Computed values

compound	case	method	remark	energy of the +1/-1 transition level relative to the valence-band edge of Si$_{0.25}$Ge$_{0.75}$ [eV]	energy of the 0/-1 transition level relative to the valence-band edge of Si$_{0.25}$Ge$_{0.75}$ [eV]
interstitial H near the interface of SiO2 on relaxed Si0.25Ge0.75(001)	1.2 Å into the amorphous SiO2 from interface 2, bonded to 1 Ge at charge +1, bonded to 1 Si at charge -1	r²SCAN	one site in one model; one charge is only metastable; its rebonding leaves an atom further out short of a bond; its depth differs with its charge; the same calculation in HSE06 missed its lab check	-0.02	-0.05